First-principles data

r²SCAN on r²SCAN+rVV10 geometries predicts that one NH3 molecule in x = 1.75 composition of a-SiOₓ modeled by Si40O70 (at one cell's lowest site, centred 2.69 Å from the nearest atom of the undisturbed glass, closest contact N to Si 2.46 Å) (remark: not checked against measurements; the glass is a bond-switching model) has a solution energy (relative to the free gas, negative if bound) of -0.47 eV.
harmonic transition-state theory on rev-vdW-DF2 predicts that cyclo[C(CH3)(SiCl3)CHCHCHCH](ads) → cyclo[C(CH3)(SiCl2)CHCHCHCH](ads) + Cl(ads) on Si-terminated ZrSi2(021), axes ordered c < a < b (remark: this method missed its lab check on barriers) has a log10 k_fwd (s⁻¹) at 200 °C of 1.6, a log10 k_fwd (s⁻¹) at 300 °C of 3.6, a log10 k_fwd (s⁻¹) at 400 °C of 5.0, a log₁₀(k_−1/s⁻¹), reverse step, per site with θ = 1 for each reacting adsorbate, T = 300 °C of -6.8 and a log10 of the reaction probability per gas-surface collision at 300 °C of -5.6.